{"compound": "Sb2 Ti1 V5", "space_group": "P-4m2, No. 115", "system": "point defect Bi_Sb, 1 in 8", "method": "PET-OMat-S (machine-learned potential)", "substitution energy [eV]": 1.39}
{"compound": "chalcopyrite cadmium tin arsenide", "system": "point defect Te_Sn, 1 in 8", "method": "r2SCAN meta-GGA", "substitution energy [eV]": 2.09}
{"compound": "Ba4Ta2O9", "space_group": "P63/m", "system": "Ca substituting for Ba (site 3 of 3), 1 in 8", "method": "r2SCAN meta-GGA", "substitution energy [eV]": -0.17}
{"compound": "fergusonite gadolinium tantalate", "space_group": "C2/c, No. 15", "system": "point defect Lu_Gd, 1 in 4", "method": "MACE-MPA-0 (machine-learned potential)", "substitution energy [eV]": -0.18}
{"compound": "Ba3V2O8", "space_group": "R-3m", "system": "Zr substituting for V, 1 in 4", "method": "r2SCAN meta-GGA", "remark": "doubtful", "substitution energy [eV]": 2.23}
{"compound": "As1 Ga3 In4 P6", "space_group": "R3m, No. 160", "system": "point defect B_Ga (site 1 of 3), 1 in 9", "method": "r2SCAN meta-GGA", "substitution energy [eV]": 2.17}
{"compound": "Ca4 N4 Ti1", "space_group": "P-1, No. 2", "system": "point defect Ta_Ti, 1 in 4", "method": "optB88-vdW", "remark": "doubtful: it includes the strain energy of another functional's geometry", "substitution energy [eV]": 0.80}
{"compound": "Ag2 Cd1 Ge1 S4", "space_group": "Pmn2_1, No. 31", "system": "point defect Bi_Cd, 1 in 4", "method": "PET-OMat-S (machine-learned potential)", "substitution energy [eV]": 1.40}